First-principles data

* slab model of the monoclinic Hf₀.₅Zr₀.₅O₂ (011) surface (P21/c, free-standing, 8 cation layers), Hf and Zr in alternate planes, with 1 × (O replaced by NH) on each face per 38 Å² cell: HSE06 on r2SCAN+rVV10 geometries (remark: not checked against measurements; sensitive to the arrangement of H) unsigned vacuum potential jump ΔV_vac between opposite faces 0.06 eV, ionization energy shift with respect to the bare film (referenced to the bulk band edge, average of both faces) 0.03 eV
* the gas-phase dissociation WF6(NMe3)⁻ (in loosely held pieces) → WF6⁻ + NMe3: ωB97M-V//ωB97X-D3(BJ) (remark: not checked against measurements) dissociation energy D_0 0.19 eV
* amorphous InGaZnO4 of low density (5.53 g/cm³), O atom (bonded to 2 In and 1 Ga; 2.95 Å from the defect) at interstitial H (charge +1; as a hydroxyl; nearest metals Zn at 2.3 Å, Ga at 2.5 Å, In at 2.6 Å, Zn at 2.8 Å and In at 2.9 Å): LAK on r2SCAN geometries (remark: such values missed their lab check; a learned potential made the glass) oxygen-17 quadrupolar coupling C_Q 4.32 MHz
* amorphous In-Ga-Zn oxide (In:Ga:Zn = 1:3:2), Ga atom (bonded to 5 O; 3.82 Å from the defect) at an O vacancy holding two H (charge +2; as one H on metal and a hydroxyl; the missing O was bonded to 2 Ga and 1 Zn; nearest metals Ga at 1.9 Å, Ga at 2.0 Å, Zn at 2.9 Å, Ga at 3.3 Å and Ga at 3.3 Å): HSE06 on r2SCAN geometries (remark: such values missed their lab check; a learned potential made the glass) ⁷¹Ga C_Q 25.9 MHz
* gas-phase reaction Sc(MeCp)3 + NH3 → Sc(MeCp)2(NH2) + MeCpH: PBE0-D3(BJ) (remark: not checked against measurements) enthalpy change of the reaction at 298 K 17.4 kJ mol⁻¹, reaction entropy change at 298 K, 1 bar 58 J/(mol K)
* a-SiO₂ with a surface OH coverage of 4.1 per nm², reaction O-H* + RuCpEt(CO)2 → O-Ru(C5H5)(CO)2* + C2H6 (RuCpEt(CO)2 = dicarbonyl(cyclopentadienyl)(ethyl)ruthenium) at a full inhibitor layer of (dimethylamino)trimethylsilane (bound by SiMe3(NMe2) + H* → SiC3H9* + C2H7N; 2.8 per nm²), 1.45 nm² cell, gas at 10 Pa: transition-state theory on r2SCAN+rVV10 (remark: not checked against measurements; from a constrained structure, not a true saddle; one patch of a glass that a learned potential made; the final products' energy is unknown; the slab has a lower form; with estimated vibrations) base-10 logarithm of the per-site net rate in s⁻¹ at 150 °C, assuming no competing reactions -39.8, base-10 logarithm of the per-site net rate in s⁻¹ at 250 °C, assuming no competing reactions -32.4, base-10 logarithm of the per-site net rate in s⁻¹ at 350 °C, assuming no competing reactions -27.4
* isolated neutral C–Sc diatomic system, lowest electronic state found, relative to the separate atoms: scalar-relativistic CCSD(T) (remark: not checked against measurements) interaction energy at a separation of 0.1 Å 9324.5 eV, interaction energy at a separation of 0.125 Å 6554.4 eV, interaction energy at a separation of 0.15 Å 4844.1 eV, interaction energy at a separation of 0.2 Å 2873.6 eV, interaction energy at a separation of 0.25 Å 1812.1 eV, interaction energy at a separation of 0.3 Å 1198.6 eV
* aqueous conversion of [In(CHN4)(H2O)5]²⁺ (octahedral, singlet, ligand bound by 1 ring N) to [In(CHN4)(H2O)6]²⁺ (pentagonal bipyramidal, singlet, ligand bound by 1 ring N), balanced by liquid water; ligand, in any protonation state: tetrazolate: PBE0-D3(BJ)/SMD//B3LYP-D4 with no outer waters (remark: not checked against measurements) change in standard Gibbs free energy at 25 °C 16.1 kJ mol⁻¹
* on Mo(321), the step Mo(CH₃C(O)CHC(CH₂)O)(a) → Mo(a) + CH₃C(O)CHC(CH₂)O(a): rev-vdW-DF2 dTS(Mo-C), breaking bond 2.95 Å, magnitude of the TS imaginary frequency with the slab atoms held fixed 58 cm-1, net Bader charge of the adsorbate at the transition state -2.11 e, ZPE(TS) − ZPE(reactant state) 0.00 eV
* niobium-doped R3m InGaZnO₄ with a dopant concentration of 1.4×10²¹ cm⁻³ (11.1% of the indium sites), crystal with Ga and Zn in separate layers, periodic array of neutral dopants, at the undoped r2SCAN lattice, site symmetry m, no spin-orbit coupling: TASK on r2SCAN geometries (remark: not checked against measurements; another form is close in energy, and other methods may prefer it; dopant states pin the Fermi level, so the carrier count is an estimate) Fermi energy measured from the bottom of the conduction band for rigid filling of the undoped host bands with as many electrons 0.960 eV, Fermi-level density of states N(EF) for the same number of electrons in rigid host bands 1.6e+21 per eV per cm³
* Cu in Fm-3m, #225, vacancy-mediated migration of Al, on Cu's site, paired with a vacancy of Cu: r2SCAN Bader charge on Al at the saddle point 1.70 e, local magnetic moment on Al in the transition state 0.0 μB, transition-state relaxation volume 0.5 Å3, shortest Al–Cu separation in the transition-state geometry 2.48 Å
* first intermediate in the aqueous cleavage of the Si-N bond of Si(NHSiH3)(OSiH3)(OH)-NHSiH3 (a cluster model of silicon oxynitride) by water (helped by H3PO4), 3 further explicit waters, etchant at 1 mol/L, associative path; at this point: adduct: ωB97M-V/SMD//B3LYP-D4 Si-N WBO (bond to leaving group) 0.42, IAO atomic charge at the Si centre 1.80 e, IAO charge on the leaving N -0.93 e
* H₂* on Ir(211): r2SCAN+rVV10//rev-vdW-DF2 (remark: the same calculation in rev-vdW-DF2 missed its lab check; some starts fell apart, so it may be short-lived) adsorption energy (negative values indicate binding) -0.07 eV
* gas-phase DEA reaction e⁻ + ZnH → Zn + H⁻: B2GP-PLYP-D3(BJ)//ωB97X-D3(BJ) (remark: not checked against measurements) thermochemical threshold at 0 K 0.31 eV
* 4H-SiC, C-site vacancy paired with a substitutional B impurity at the Si site (V_C–B_Si), 4H polytype, charge 0, spin 1/2, on the hexagonal site of C and the quasi-cubic site of Si, about Cs symmetry, nucleus: Si with 3 C at 1.88 Å, with the most spin: PBEsol on HSE06 geometries net unpaired spin inside the atomic Voronoi polyhedron 0.345 electrons
* Al(CH3)2 adsorbed on Ni(111): rev-vdW-DF2 (remark: some starts fell apart, so it may be short-lived) shortest Al-Ni distance (adsorbate Al, surface Ni) 2.35 Å, shortest C-Ni distance (adsorbate C, surface Ni) 2.08 Å, d_max(Al-C) within the adsorbate 2.21 Å, d_max(C-H) within the adsorbate 1.11 Å
* a-HfO₂ with a surface OH coverage of 6.7 per nm², reaction O-H* + Hf(NMe2)4 → O-Hf(NMe2)3* + HNMe2 (Hf(NMe2)4 = tetrakis(dimethylamido)hafnium) at a full inhibitor layer of pivalic acid (bound by tBuCOOH + OH* → C5H9O2* + H2O; 3.3 per nm²), 1.19 nm² cell: optB88-vdW//r2SCAN+rVV10 (remark: not checked against measurements; a surface atom is drawn up, over an unknown barrier; an unconfirmed saddle; one patch of a glass that a learned potential made) ΔETS (vs. separated reactants) 1.52 eV, energy barrier with respect to the adsorbed state 2.39 eV, TS energy on the inhibited surface relative to that on the uninhibited surface, each at its best site 3.54 eV
* the gas-phase dissociative electron attachment e⁻ + RuOBr3 → RuOBr2 + Br⁻: ωB97M-V//ωB97X-D3(BJ) (remark: not checked against measurements; a ground state's spin is unsure) thermochemical threshold at 0 K -1.57 eV
* loss of one H atom from adsorbed AlHCl to the surface, forming AlCl* and H*, on Al-terminated CuAl₂(001) (θ phase): optB88-vdW//rev-vdW-DF2 (remark: the same calculation in rev-vdW-DF2 missed its lab check) energy barrier for the surface reaction from the adsorbed initial state 0.61 eV
* the aqueous half-reaction [MoO(H2O)5]²⁺ + e⁻ ⇌ [Mo(OH)2(H2O)4]⁺: PBE0-D3(BJ)/SMD//B3LYP-D4 with 12 explicit outer waters (remark: the method's mean absolute error on like measurements is 0.19 V; a structure keeps a stray imaginary mode) standard reduction potential vs. SHE 0.20 V
* interstitial O at the Σ3 (112)[1-10] symmetric tilt grain boundary in L12 Al3Sc, one solute atom per 1.64 nm²: PBEsol (remark: not checked against measurements; the cut leaves faces that lie above the crystal's plain ones) Rice-Wang ΔW_sep per solute, most favorable free-surface site on either side of the fracture (< 0 embrittling) -0.47 eV
* IrAl in Pm-3m, #221, isolated [100] wire in vacuum, 0.83 nm in diameter,, 12 atoms per repeat, as Al6Ir6: PBEsol on rescaled r2SCAN geometries (remark: this method missed its lab check on elements' work functions) Φ 4.55 eV
* self-diffusion in bulk Ru: r2SCAN (remark: this method missed its lab check) VFE of Ru 2.89 eV, E^f_SIA (Ru) 8.69 eV
* zinc-blende AlAs in F-43m, Si on As's site: HSE06 (remark: not checked against measurements) spectral width of the emission at T = 300 K (e⁻ capture, initial q = 0) 0.32 eV